DFT results

Task: estimate the r²SCAN result for rhombohedral AlGa4NP4 (No. 160).
Answer: calculated E_gap 0.60 eV